First-principles data

When Rb2MgMnF6 [P4/mmm] (+1.5% biaxial strain in the (001) plane, other dimensions held) is calculated with HSE06 (remark: not the ground state), the mean nearest-neighbour (NN) spacing is 2.243 Å, the distance from manganese to the closest atom in its first coordination shell is 2.091 Å and the maximum first-shell bond length around manganese is 2.188 Å.
We ran r2SCAN on Nb2AlW12 [I4/m] (+3% shear strain between [110] and [001]) and found that its mean nearest-neighbour (NN) spacing is 2.703 Å, its distance from niobium to the closest atom in its first coordination shell is 2.725 Å and its maximum first-shell bond length around niobium is 3.235 Å.
We ran r2SCAN on TiAl3-type Pd3In (+1.2% shear strain between [100] and [001]) and found that its mean nearest-neighbour (NN) spacing is 2.779 Å, its distance from palladium to the closest atom in its first coordination shell is 2.779 Å and its maximum first-shell bond length around palladium is 2.919 Å.
We ran r2SCAN on TiRh3 [Pm-3m, #221] (+3.6% biaxial strain in the (110) plane, other dimensions held) and found that its mean nearest-neighbour (NN) spacing is 2.705 Å, its distance from titanium to the closest atom in its first coordination shell is 2.705 Å and its maximum first-shell bond length around titanium is 2.802 Å.